Simulation summary

Within r²SCAN, the F-43m InP host with tin incorporated at 1.56% of the phosphorus lattice positions (3.1×10²⁰ cm⁻³) (neutral dopants in a periodic supercell, lattice constants fixed at the undoped r2SCAN+rVV10 values, without SOC) (remark: not checked against measurements; its carriers are neither clearly free nor bound; the valence band edge is ill-defined) is found to have a calculated mean energy of the majority-spin in-gap impurity band above the valence band maximum of 0.11 eV, a calculated E_min − E_VBM for the majority-spin impurity band in the gap of -0.02 eV, a calculated height of the majority-spin in-gap dopant band top above the VB edge of 0.23 eV, an electron occupancy of the in-gap impurity band in the majority-spin channel of 90 %, a Sn-projected weight of the in-gap impurity band (majority spin) of 20 % and a weight of the majority-spin in-gap impurity band on the neighbors of Sn of 16 %.